crystal & system & functional & remark & result \\
\hline
aluminium fluoride & PKA on the Al sublattice, α-AlF$_{3}$ (176 atoms, 0 K), recoil from a site with 6 F neighbours, about 3° from [0001], 52° from the closest bond, line passing 1.4 Å from the F atom 1.1 Å along the path, one MD trajectory after a 9.09 eV kick & r²SCAN molecular dynamics & - & recoil atom kinetic energy after 35.54 fs 0.22 eV; recoil atom kinetic energy after 55.97 fs 0.07 eV; recoil atom kinetic energy after 80.49 fs 0.00 eV; recoil atom kinetic energy after 121.35 fs 0.10 eV; recoil atom kinetic energy after 182.65 fs 0.01 eV \\
amorphous In-Ga-Zn-O (In:Ga:Zn = 2:1:3) & O atom (of a hydroxyl; neighbours Ga at 1.90 Å (which has 4 O), In at 2.61 Å (6 O); H at 0.984 Å; 0.98 Å from the defect) at interstitial H (charge +1; as a hydroxyl; nearest metals Ga at 2.4 Å, In at 2.6 Å, In at 2.7 Å, In at 2.8 Å and In at 3.1 Å), 1 eV broadening, energies calibrated against the measured ZnO peak & r²SCAN with half a core hole & such values missed their lab check; a learned potential made the glass & O K-edge absorption onset at a cross section of 0.25 Mb 532.94 eV; spectral centroid E$_{c}$ of the oxygen K-edge absorption in the range 528 to 548 eV 539.84 eV; X-ray absorption peak energy E$_{p}$ (O K edge, 1st of 2 peaks) 540.4 eV; hν at the 2nd of 2 O K-edge absorption maxima 546.1 eV \\
gaseous CClI2 & name: chlorodiiodomethyl radical & binary-encounter-Bethe (BEB) theory on G0W0 levels//ωB97X-D3(BJ) & not checked against measurements & total electron ionization cross section at 10 eV 0.276 Å²; total electron ionization cross section at 12 eV 1.67 Å²; total electron ionization cross section at 15 eV 4.36 Å²; total electron ionization cross section at 20 eV 8.40 Å²; total electron ionization cross section at 30 eV 13.2 Å²; total electron ionization cross section at 50 eV 16.1 Å² \\
amorphous In-Ga-Zn oxide (In:Ga:Zn = 1:4:1) & O atom (bonded to 1 In, 1 Ga and 1 Zn; 3.05 Å from the defect) at an O vacancy with one H 2.6 Å away (charge -1; as H on metal; the missing O was bonded to 1 In and 2 Ga; the metals nearest to the vacant site are Ga at 1.4 Å, In at 1.9 Å, Ga at 2.1 Å, Zn at 3.1 Å and Ga at 3.4 Å) & LAK on r²SCAN geometries & such values missed their lab check; a learned potential made the glass; metals trap two of the electrons, and in HSE06 such forms are almost never as stable as charge +1 & nuclear quadrupole coupling constant C_Q of ¹⁷O 4.79 MHz \\